Computed values

Crystal & System & Functional & Remark & Eb (> 0 is attractive) for W(Hf)^{3-} + Zr(Hf)^{0} -> (W(Hf)-Zr(Hf))^{3-} [eV] \\
\hline
m-HfO2 & complex of a W dopant on a Hf site and a Zr dopant on a Hf site & r²SCAN & some electrons of W_Hf–Zr_Hf(-3) may be the host's own; some electrons of W_Hf(-3) may be the host's own & 0.44 \\